First-principles data

When bis(ethylcyclopentadienyl)ruthenium adsorbed on a full inhibitor layer of (dimethylamino)trimethylsilane (bound by SiMe3(NMe2) → SiC3H9* + C2H6N*; 1.2 per nm²) on O-precovered W(110) (θ = 0.5 ML, threefold hollows, 2×1 structure) (1.70 nm² cell) is calculated with transition-state theory on r2SCAN+rVV10 (remark: not checked against measurements; with estimated vibrations), the Arrhenius E_des for intact molecular desorption at 250 °C is 0.98 eV, the lg(A/s⁻¹) for desorption of the undissociated molecule, T = 250 °C is 18.2, the log10 of the molecular desorption rate constant in s⁻¹ at 150 °C is 6.6, the log10 of the molecular desorption rate constant in s⁻¹ at 250 °C is 8.8 and the log10 of the molecular desorption rate constant in s⁻¹ at 350 °C is 10.3.

We ran transition-state theory on optB88-vdW//r2SCAN+rVV10 on the reaction O-H* + Hf(NMe2)4 → O-Hf(NMe2)3* + HNMe2 (Hf(NMe2)4 = tetrakis(dimethylamido)hafnium) at a full inhibitor layer of 1,2-ethanedithiol (bound by ethanedithiol + OH* → C2H5S2* + H2O; 3.3 per nm²), less one molecule per cell, on amorphous HfO2 with 6.7 OH/nm² (1.19 nm² cell, gas at 10 Pa) (remark: not checked against measurements; from a constrained structure, not a true saddle; one patch of a glass that a learned potential made; with estimated vibrations) and found that its base-10 logarithm of the reactive sticking coefficient, 250 °C is 0.0.

When the reaction MoO2Cl2 → MoOCl2* + O* at a full inhibitor layer of aniline (bound by aniline → C6H6N* + ½ H2; 3.3 per nm²) on clean (10-10) surface of ruthenium (0.92 nm² cell, gas at 10 Pa) is calculated with transition-state theory on r2SCAN+rVV10 (remark: not checked against measurements; an unconfirmed saddle; r2SCAN+rVV10's magnetism here may be an artefact; the inhibitors move aside, over an unknown barrier; the product can fall back, so it assumes a further step that takes 1 s; with estimated vibrations), the log10 of the net rate per site in s⁻¹ at 250 °C, for this reaction in the absence of competing ones is -0.2, the log10 of the net rate per site in s⁻¹ at 400 °C, for this reaction in the absence of competing ones is -3.2 and the log10 of the net rate per site in s⁻¹ at 550 °C, for this reaction in the absence of competing ones is -5.1.

When the reaction Ru(tmm)(CO)3 → Ru(tmm)(CO)2* + CO* (Ru(tmm)(CO)3 = tricarbonyl(trimethylenemethane)ruthenium) at a full inhibitor layer of iodoethane (bound by EtI → C2H5* + I*; 1.7 per nm²), less one molecule per cell, on bare TiN(100) surface (1.78 nm² cell, gas at 10 Pa) is calculated with transition-state theory on optB88-vdW//r2SCAN+rVV10 (remark: not checked against measurements; an unconfirmed saddle; its electronic state is in doubt; the product can fall back, so it assumes a further step that takes 1 s; with estimated vibrations), the log10 of the net rate per site in s⁻¹ at 150 °C, for this reaction in the absence of competing ones is 3.0, the log10 of the net rate per site in s⁻¹ at 250 °C, for this reaction in the absence of competing ones is 1.7 and the log10 of the net rate per site in s⁻¹ at 350 °C, for this reaction in the absence of competing ones is -0.6.

We ran transition-state theory on r2SCAN+rVV10 on the reaction O-H* + HfCl4 → O-HfCl3* + HCl at a full inhibitor layer of (dimethylamino)dimethyl(octyl)silane (bound by SiMe2(nOct)(NMe2) + H* → SiC10H23* + C2H7N; 2.8 per nm²), less one molecule per cell, on amorphous SiO2 with 4.1 OH/nm² (1.45 nm² cell, gas at 10 Pa) (remark: not checked against measurements; an unconfirmed saddle; one patch of a glass that a learned potential made; the reference layer relaxed to a lower form; the slab has a lower form; with estimated vibrations) and found that its Arrhenius activation energy for reaction from the adsorbed state (250 °C) is 0.82 eV, its log10 of the prefactor of the reaction from the adsorbed state in s⁻¹ at 250 °C is 13.1, its log10 k_fwd (k_fwd in s⁻¹, adsorbed reactant) at 250 °C is 5.2, its decadic logarithm of the reverse reaction rate constant, k in s⁻¹, at 250 °C is 12.5 and its base-10 logarithm of the reactive sticking coefficient, 250 °C is -3.1.

When the reaction Mo(PhEt)2 → C16H19Mo* + H* (by C-H scission; Mo(PhEt)2 = bis(ethylbenzene)molybdenum) on clean (111) surface of copper (1.48 nm² cell, gas at 10 Pa) is calculated with transition-state theory on r2SCAN+rVV10 (remark: this method missed its lab check on sticking probabilities; a structure isn't fully relaxed; assumes that the H is carried off; crowded by its periodic images; the adsorbed molecule is an ion; the path was followed in a higher electronic state; the saddle may be that of another motion; with estimated vibrations), the log10 of the net rate per site in s⁻¹ at 150 °C, for this reaction in the absence of competing ones is -5.5, the log10 of the net rate per site in s⁻¹ at 250 °C, for this reaction in the absence of competing ones is -2.0, the log10 of the net rate per site in s⁻¹ at 350 °C, for this reaction in the absence of competing ones is -0.7 and the log10 of the net rate per site in s⁻¹ at 450 °C, for this reaction in the absence of competing ones is -0.6.